DFT results

Zn4TeSe3 (P-43m)
functional: r²SCAN+D3(BJ)
lowest zone-center optical phonon frequency (negative if imaginary): 66.83 cm-1

In5AlP4As2 (P3m1), -1% biaxial strain in the (0001) plane
functional: r²SCAN
ε<sub>⊥</sub> (normal to the (0001) plane): 0.501 %

Ba<sub>3</sub>O<sub>9</sub>Ti<sub>2</sub>Zr (Cmm2), external pressure of 2.5 GPa
functional: GGA-PBEsol
average volume per atom: 13.3 Å³ per atom

Pt3CoAl4 (R3)
functional: GGA-PBEsol
density: 11.28 g/cc
mean NN distance: 2.487 Å
unit-cell parameter a: 6.808 Å
lattice constant c: 8.277 Å
mean distance between the cobalt site and the 7 closest atoms: 2.547 Å

TaGe (F-43m)
functional: PET-OMat-S (machine-learned potential)
average volume per atom: 24.9 Å³ per atom

MgSb<sub>2</sub>Si (P3m1)
functional: LDA
computed band gap E<sub>g</sub>: 0.00 eV

InN<sub>4</sub>Sc<sub>2</sub>Y (R3m)
functional: GGA-PBEsol
harmonic mean of the directional hole effective masses: 0.406 m_e

C<sub>3</sub>NbTa<sub>2</sub> (P-62m), external pressure of 10 GPa
functional: GGA-PBEsol
average volume per atom: 11.0 Å³ per atom

SnPt2S2Te3Se, sheet, +1.2% uniaxial strain along a shortest lattice vector
functional: PBE0@PBE
computed smallest valence-to-conduction band gap at the same k-point: 2.483 eV

Ta2MoCo9 (R-3m), -0.8% uniaxial strain along [0001]
functional: PET-OMat-S (machine-learned potential)
average volume per atom: 11.8 Å³ per atom

CuIn (Pm-3m)
functional: r²SCAN
remark: doubtful: it includes the strain energy of another functional's geometry
energy per atom referenced to the P3m1 structure: -83.77 meV/atom

Cd<sub>5</sub>S<sub>3</sub>Se<sub>3</sub>Zn (P3m1), (0001) biaxial strain, ε<sub>∥</sub> = +1%, ε<sub>⊥</sub> = 0
functional: PET-OMat-S (machine-learned potential)
elastic strain energy: 1.811 meV/atom
mean biaxial stress (tension positive): 1.054 GPa

SrCaZr2O6 (P4/mmm)
functional: SevenNet-l3i5 (machine-learned potential)
remark: without LO-TO splitting
maximum zone-center phonon frequency (no LO-TO splitting): 772 cm-1

C<sub>8</sub>Ta<sub>3</sub>Ti<sub>4</sub>V (C2/m), uniaxial strain ∥ [001]: -1.2%
functional: rVV10
remark: doubtful: the average over energy may be far from the value at the Fermi level itself, and can even change the other way
near-Fermi-level density of states (DOS, window half-width ≈ 0.4 eV): 0.346 states/eV per atom

N<sub>7</sub>NbZr<sub>6</sub> (R-3m), biaxial ε<sub>∥</sub> = -0.5%, (0001) plane
functional: MACE-MPA-0 (machine-learned potential)
elastic strain energy: 0.710 meV/atom
mean biaxial stress (tension positive): -1.891 GPa

Mo<sub>3</sub>S<sub>4</sub>Se<sub>2</sub>, 2D sheet, strained +1% along both in-plane axes
functional: HSE06@PBE
computed band gap E<sub>g</sub>: 2.25 eV